DFT results

| crystal | space group | theory | remark | result | measured |
|---|---|---|---|---|---|
| tetragonal Ra2CrF6 | I4/mmm | r2SCAN+U | the magnetic order is undecided | largest atomic moment 3.09 μB; magnetisation 0.32 T; lead of parallel spins over the best other order 0.0 meV per magnetic atom | - |
| rhombohedral NiMnF6 | R-3 | r2SCAN+U+rVV10 | - | largest atomic moment 2.55 μB; magnetisation 0.66 T; lead of parallel spins over the best other order 3 meV per magnetic atom | saturation moment per atom 0.569 μB (LiSbF6 type, 4.2 K, magnetization vs 1/H) |
| orthorhombic chromium oxide bromide | Pmmn | PBE | - | largest atomic moment 2.37 μB; magnetisation 0.00 T; lead of parallel spins over the best other order -6 meV per magnetic atom | - |
| cubic ThMn | Pm-3m | r²SCAN | - | largest atomic moment 4.02 μB; magnetisation 0.77 T; size of the spin polarisation at Fermi level 49 %; lead of parallel spins over the best other order 47 meV per magnetic atom | - |
| rhombohedral Rb4EuSi2Te6 | R3 | PBE | - | largest atomic moment 6.87 μB; magnetisation 0.15 T; lead of parallel spins over the best other order 0.0 meV per magnetic atom | - |
| triclinic K2Mn5Cl12 | P-1 | r2SCAN+U+rVV10 | - | largest atomic moment 4.50 μB; magnetisation 0.00 T; lead of parallel spins over the best other order -1 meV per magnetic atom | - |
| NpPd2Cd3 | P6/mmm | PBE | - | largest atomic moment 4.04 μB; magnetisation 0.44 T; size of the spin polarisation at Fermi level 41 %; lead of parallel spins over the best other order 28 meV per magnetic atom | - |
| rhombohedral Th3PaO8 | R-3m | r²SCAN | - | largest atomic moment 0.77 μB; magnetisation 0.07 T; lead of parallel spins over the best other order 16 meV per magnetic atom | - |